Calculations on interstitial Pd in B20 RuSi with r²SCAN with HSE06 band edges (remark: an unsure finite-size correction; a lower state may be missing; this method missed its lab check on levels) yield a zero-phonon energy for hole capture at a centre of charge -1 of 0.48 eV.

Calculations on a Ba-on-Zr substitution in ZrSiO4 (#141) with DD-RSH-CAM yield an E_ZPL (electron capture, initial charge -1) of 5.87 eV, a reorganization energy for electron capture by the q = -1 defect of 1.50 eV, an average phonon energy for electron capture in charge state -1 of 85 meV, a Huang–Rhys factor (lower bound) for electron capture in the -1 charge state of 17.5, a classical ΔEb for nonradiative electron capture at charge -1 of 3.19 eV and a PL band maximum ħω_max for radiative capture of a CBM electron in charge state -1 of 4.37 eV.

With HSE06, we obtain for a Rh-on-Ga substitution in Ga7AlAs8 (#216) (an ordered alloy, on the 4a site with 4 As neighbours at a mean 2.46 Å) a zero-phonon energy for hole capture at a centre of charge -1 of 0.81 eV.

Calculations on interstitial Ti in cubic Sc2O3 with DD-RSH-CAM (remark: a lower state may be missing; this method missed its lab check on levels) yield a zero-phonon energy for hole capture at a centre of charge +2 of 3.97 eV, a dFC (hole capture, initial charge state +2) of 1.24 eV, a luminescence band maximum for radiative capture of a hole by the defect with charge +2 of 2.73 eV and an emission FWHM at 300 K for hole capture in charge state +2 of 0.74 eV.

Calculations on Pt on Al's site in GaAlSb2 (P-4m2) (an ordered alloy) with HSE06 (remark: a charge may not be stable) yield an E_ZPL (electron capture, initial charge 0) of 0.65 eV, a reorganization energy for electron capture by the q = 0 defect of 0.14 eV, an average phonon energy for electron capture in charge state 0 of 15 meV, a Huang–Rhys factor (lower bound) for electron capture in the 0 charge state of 9.6, a classical ΔEb for nonradiative electron capture at charge 0 of 0.44 eV and a PL band maximum ħω_max for radiative capture of a CBM electron in charge state 0 of 0.50 eV.

Calculations on interstitial W in InAl3As4 (#215) (an ordered alloy) with HSE06 (remark: a lower state may be missing; this method missed its lab check on levels) yield a zero-phonon energy for hole capture at a centre of charge 0 of 1.13 eV, a dFC (hole capture, initial charge state 0) of 0.17 eV, an average phonon energy ⟨ħω⟩ for hole trapping at a defect of charge 0 of 35 meV, a lower-bound Huang-Rhys factor for capture of a hole by the defect with charge 0 of 4.8, a classical activation energy for non-radiative capture of a hole by the defect with charge 0 of 1.40 eV and a luminescence band maximum for radiative capture of a hole by the defect with charge 0 of 0.97 eV.

Calculations on a W-on-Pb substitution in rocksalt PbSe (#225) with DD-RSH-CAM (remark: a charge may not be stable; this method missed its lab check on levels) yield an E_ZPL (electron capture, initial charge +2) of 0.37 eV, a reorganization energy for electron capture by the q = +2 defect of 0.22 eV, an average phonon energy for electron capture in charge state +2 of 17 meV, a Huang–Rhys factor (lower bound) for electron capture in the +2 charge state of 13.1 and a classical ΔEb for nonradiative electron capture at charge +2 of 0.02 eV.

Calculations on a Rh-on-Cd substitution in CdTe with HSE06 yield a zero-phonon energy for hole capture at a centre of charge -1 of 1.22 eV, a dFC (hole capture, initial charge state -1) of 0.25 eV, an average phonon energy ⟨ħω⟩ for hole trapping at a defect of charge -1 of 13 meV, a lower-bound Huang-Rhys factor for capture of a hole by the defect with charge -1 of 20.2, a classical activation energy for non-radiative capture of a hole by the defect with charge -1 of 0.92 eV and a luminescence band maximum for radiative capture of a hole by the defect with charge -1 of 0.97 eV.

With DD-RSH-CAM, we obtain for a Ce-on-Al substitution in ScAl7N8 (#8) (an ordered alloy, on the 2a site with 4 N neighbours at a mean 1.91 Å) (remark: not checked against measurements) a zero-phonon energy for hole capture at a centre of charge 0 of 3.08 eV, a dFC (hole capture, initial charge state 0) of 0.89 eV, an average phonon energy ⟨ħω⟩ for hole trapping at a defect of charge 0 of 79 meV, a lower-bound Huang-Rhys factor for capture of a hole by the defect with charge 0 of 11.2, a classical activation energy for non-radiative capture of a hole by the defect with charge 0 of 1.34 eV and a luminescence band maximum for radiative capture of a hole by the defect with charge 0 of 2.19 eV.

Calculations on interstitial Pt in HfZrO4 (P-1) (an ordered alloy) with r²SCAN with HSE06 band edges (remark: a lower state may be missing) yield a zero-phonon energy for hole capture at a centre of charge 0 of 2.78 eV, a dFC (hole capture, initial charge state 0) of 1.33 eV and an emission FWHM at 300 K for hole capture in charge state 0 of 0.68 eV.

With DD-RSH-CAM, we obtain for an In-on-Mg substitution in MgZnO2 (#26) (an ordered alloy) (remark: a lower state may be missing; this method missed its lab check on levels) a zero-phonon energy for hole capture at a centre of charge 0 of 5.33 eV, a dFC (hole capture, initial charge state 0) of 0.45 eV, an average phonon energy ⟨ħω⟩ for hole trapping at a defect of charge 0 of 71 meV, a lower-bound Huang-Rhys factor for capture of a hole by the defect with charge 0 of 6.3, a classical activation energy for non-radiative capture of a hole by the defect with charge 0 of 13.32 eV and a luminescence band maximum for radiative capture of a hole by the defect with charge 0 of 4.88 eV.

With r²SCAN with HSE06 band edges, we obtain for a Ni-on-Zn substitution in inverse spinel Zn2SnO4 (#91) (on the 4a site with 6 O neighbours at a mean 2.13 Å) (remark: this method missed its lab check on levels) an E_ZPL (electron capture, initial charge +1) of 1.82 eV, a reorganization energy for electron capture by the q = +1 defect of 0.97 eV, an average phonon energy for electron capture in charge state +1 of 64 meV, a Huang–Rhys factor (lower bound) for electron capture in the +1 charge state of 15.2, a classical ΔEb for nonradiative electron capture at charge +1 of 0.19 eV and an emission linewidth at 300 K for electron capture by the +1 charge state of 0.64 eV.